Simulation summary

- gas-phase dissociative ionization e⁻ + Ir(Me-amd)(cod) → Ir(cod) + Me-amd⁺ (rearranged) + 2 e⁻, Me-amd: N,N'-dimethylacetamidinato, cod: 1,5-cyclooctadiene: B2GP-PLYP-D3(BJ)//ωB97X-D3(BJ) (remark: not checked against measurements) thermochemical threshold at 0 K 13.18 eV
- gas-phase dissociative ionization e⁻ + FeCpCl → FeCp⁺ + Cl + 2 e⁻: ωB97M-V//ωB97X-D3(BJ) (remark: not checked against measurements) thermochemical threshold at 0 K 11.40 eV
- the gas-phase dissociative electron attachment e⁻ + GaMeBr → GaBr⁻ + CH3: CCSD(T)//ωB97X-D3(BJ) (remark: not checked against measurements) thermochemical threshold at 0 K 0.52 eV
- dissociative ionization of gas-phase CHFClI by electron impact to give CHFCl⁺ + I + 2e⁻: r2SCAN-D4//ωB97X-D3(BJ) thermochemical threshold at 0 K 10.46 eV